crystal; case; theory; mean N–host bond distance at a ninth-layer site [Å]; mean host–N bond length for substitutional N in the top atomic layer, minus that site's H [Å]
H-covered Si(001)-2×1, strained by +1.5% in its plane; neutral N atom on Si's site, 2.44 nm² cell; r2SCAN+rVV10; 1.85; 1.82